CeZrF7 (P2_1, No. 4) by HSE -> largest magnitude of the magnetisation integrated over one Ce-centred atomic sphere 0.94 μB